rVV10 gives CuSn2ZnO4 in P4mm a V/N of 15.3 Å³ per atom.